Within r²SCAN, Cr on Ti's site at the I2 stacking fault on (0001) in Ti (P63/mmc) (remark: not checked against measurements; this method probably overstates the magnetism) is found to have a segregation energy at the site closest to the fault plane (negative = bound) of -0.088 eV and a minimum segregation energy among sites near the fault, negative if attractive of -0.114 eV. Y on Ga's site at the extrinsic stacking fault on (111) in GaAs (F-43m) (charge 0) was studied in PBEsol on rescaled r²SCAN geometries (VASP) (remark: not checked against measurements), where its segregation energy at the site closest to the fault plane (negative = bound) equals -0.120 eV. Pb on Ru's site at the I2 stacking fault on (0001) in Ru (P63/mmc) was studied in r²SCAN (remark: not checked against measurements; the reference site may not be converged), where its segregation energy at the site closest to the fault plane (negative = bound) equals -1.054 eV. Within HSE06 on r²SCAN geometries, Hf on Si's site at the antiphase boundary on (110) in carborundum (F-43m, No. 216) (after shear displacement parallel to the boundary plane, starting from the ideal structure, defect charge q = 0) (remark: not checked against measurements; the reference site may not be converged) is found to have a segregation energy at the site closest to the fault plane (negative = bound) of 0.680 eV and a minimum segregation energy among sites near the fault, negative if attractive of -0.467 eV. Within PBEsol on r²SCAN geometries, Ag on W's site at the top of the slip by 1/2[11-1] on (112) in wolfram (Im-3m, No. 229) (remark: not checked against measurements; the reference site may not be converged) is found to have a segregation energy at the site closest to the fault plane (negative = bound) of -1.118 eV. Within r²SCAN, Al on Cu's site at the intrinsic stacking fault on (111) in Cu (Fm-3m) (remark: not checked against measurements) is found to have a segregation energy at the site closest to the fault plane (negative = bound) of -0.064 eV. Within RPBE on r²SCAN geometries, Ru on Au's site at the top of the slip by 1/6[11-2] on (111) in gold (Fm-3m, No. 225) (remark: not checked against measurements) is found to have a segregation energy at the site closest to the fault plane (negative = bound) of 0.115 eV and a minimum segregation energy among sites near the fault, negative if attractive of 0.009 eV. Within PBEsol on r²SCAN geometries, Ge on Al's site at the I1 stacking fault on (0001) in AlN (P63mc) (charge +1) (remark: not checked against measurements) is found to have a dopant segregation energy at the site closest to the fault plane, taken from the side of the polar fault with the lower dopant energy, negative values meaning segregation is favored of 0.050 eV and a dopant segregation energy at the most favorable site near the fault, taken from the side of the polar fault with the lower dopant energy, negative values meaning segregation is favored of 0.005 eV. Within r²SCAN (VASP), Zr on Ga's site at the coherent twin boundary on (111) in gallium monophosphide (F-43m, No. 216) (rotation-type twin, total supercell charge +1) (remark: not checked against measurements; uncertain by about 0.005 eV from the potential step across the fault) is found to have a dopant segregation energy at the site closest to the fault plane, taken from the side of the polar fault with the lower dopant energy, negative values meaning segregation is favored of -0.068 eV and a dopant segregation energy at the most favorable site near the fault, taken from the side of the polar fault with the lower dopant energy, negative values meaning segregation is favored of -0.081 eV. the Co/Si-terminated CoSi(100) slab with Ag substituted for one of its top-layer Si atoms was studied in r²SCAN+rVV10 on rescaled rev-vdW-DF2 geometries (remark: the same calculation in rev-vdW-DF2 missed its lab check on pure metals; the slab may have a lower magnetic state), where its energy of segregation from the corresponding site 4.4 Å deep to this site (negative if favorable) equals -1.31 eV. Within RPBE on r²SCAN geometries, interstitial N at the intrinsic stacking fault on (111) in elemental rhodium (Fm-3m, No. 225) (remark: not checked against measurements) is found to have a segregation energy at the lowest-energy site in the fault (negative = bound) of 0.104 eV and a minimum segregation energy among sites near the fault, negative if attractive of 0.001 eV. Within RPBE on r²SCAN geometries, Os on Ir's site at the top of the slip by 1/6[11-2] on (111) in iridium (Fm-3m, No. 225) (remark: not checked against measurements) is found to have a segregation energy at the site closest to the fault plane (negative = bound) of 0.086 eV and a minimum segregation energy among sites near the fault, negative if attractive of -0.060 eV. Within PBEsol on r²SCAN geometries, Re on Mo's site at the top of the slip by 1/2[1-11] on (110) in molybdenum (Im-3m, No. 229) (remark: not checked against measurements) is found to have a segregation energy at the site closest to the fault plane (negative = bound) of -0.125 eV. Within PBEsol on r²SCAN geometries, Sc on In's site at the I2 stacking fault on (0001) in indium mononitride (P63mc, No. 186) (in the q = 0 charge state) (remark: not checked against measurements) is found to have a segregation energy at the site closest to the fault plane (negative = bound) of 0.050 eV and a minimum segregation energy among sites near the fault, negative if attractive of 0.005 eV. Mn on B's site at the coherent twin boundary on (111) in BAs (F-43m) (a rotation twin, charge -1) was studied in PBEsol on r²SCAN geometries (remark: not checked against measurements), where its dopant segregation energy at the site closest to the fault plane, taken from the side of the polar fault with the lower dopant energy, negative values meaning segregation is favored equals -0.108 eV. Tl on Si's site at the I3 (T2) stacking fault on (0001) in elemental silicon (P63/mmc, No. 194) (in the q = -1 charge state) was studied in r²SCAN (VASP) (remark: not checked against measurements), where its segregation energy at the site closest to the fault plane (negative = bound) equals 0.016 eV.